Crystal & Space group & Case & Theory & Remark & Result \\
\hline
WC-type CMo & - & Mg_Mo, 1 in 18 & DFT-LDA & - & DOS near EF (about ±0.4 eV) 0.337 states/eV per atom \\
tetragonal AuMgSb & I-4m2, tetragonal & neutral V_Au, under -2% of biaxial strain in the (001) plane, 24-atom cell & optB88-vdW & - & DOS near EF (about ±0.4 eV) 0.181 states/eV per atom \\
rhombohedral Ag4Al3 & R3, rhombohedral & neutral H_i, 28-atom cell & r²SCAN+SOC & - & DOS near EF (about ±0.4 eV) 0.276 states/eV per atom \\
Nb6Al7 & R-3m & Hg substituting for Al (6-fold site), 1 in 28 & HSE03 & - & DOS near EF (about ±0.4 eV) 0.498 states/eV per atom \\
6R-Se2Ta & - & Pt_Ta (site 1 of 2), 1 in 8 & HSE12 & - & DOS near EF (about ±0.4 eV) 0.361 states/eV per atom \\
monoclinic PPt3Sr & C2/m, monoclinic & Ba_Sr, 1 in 6 & HSE12s & doubtful: the cells may differ in a second way, such as a distortion that only some of them made, so their differences needn't come from the stated change & DOS near EF (about ±0.4 eV) 0.237 states/eV per atom \\
tetragonal Ga4Ir3La2Mg & P-4m2, tetragonal & - & r2SCAN meta-GGA & - & DOS near EF (about ±0.4 eV) 0.644 states/eV per atom \\
La4O & Pm-3m & - & WC & - & DOS near EF (about ±0.4 eV) 1.160 states/eV per atom \\
MoN & P31c & - & DFT (PBEsol) & - & DOS near EF (about ±0.4 eV) 0.408 states/eV per atom \\
rhombohedral Hf2Sc2Zr & R-3m, rhombohedral & neutral Zr_Sc, 35-atom cell & r2SCAN meta-GGA & - & DOS near EF (about ±0.4 eV) 1.392 states/eV per atom \\
tetragonal PbTe3 & P4/mmm, tetragonal & - & r2SCAN meta-GGA & - & DOS near EF (about ±0.4 eV) 0.417 states/eV per atom \\
tetragonal CGe3Si4 & P-4m2, tetragonal & neutral V_Ge (site 1 of 2), 64-atom cell & LAK & - & DOS near EF (about ±0.4 eV) 0.043 states/eV per atom \\
monoclinic Cr7Se8 & C2/m, monoclinic & neutral V_Se (site 2 of 3), 30-atom cell & mBEEF & - & DOS near EF (about ±0.4 eV) 0.440 states/eV per atom; spin polarization ratio near the Fermi energy 6.81 %; net μ_spin per cell 8.401 μB; maximum local spin moment 3.949 μB \\
monoclinic Ca3Mg7Zn4 & C2/m, monoclinic & Cd_Mg (3-fold site), 1 in 21 & r2SCAN meta-GGA & - & DOS near EF (about ±0.4 eV) 0.515 states/eV per atom \\
tetragonal AgLa2Pt3Sn4 & P-4m2, tetragonal & neutral V_Sn (site 1 of 3), 30-atom cell & r²SCAN+SOC & - & DOS near EF (about ±0.4 eV) 0.486 states/eV per atom \\
tetragonal Au5BiMg & P4/mmm, tetragonal & - & DFT (PBEsol) & - & DOS near EF (about ±0.4 eV) 0.353 states/eV per atom \\